Computed values

| compound | case | method | remark | desorption energy of the gas-phase product [eV] |
|---|---|---|---|---|
| α-cristobalite SiO2(101) with 4.9 single silanols per nm² | etch step (*CH2)2(*O)SiF + HF(g) + NH3(g) → (*CH2)2SiF2 + *OH + NH3(g) (HF breaking the Si-O back bond, with NH3 as the proton's relay; CH2 in place of two of the site's O neighbours), 1.63 nm² cell | HSE06-D3(BJ)//r2SCAN+rVV10 with a ωB97M-V cluster correction | not checked against measurements; a better way to the gas may need less | 0.43 |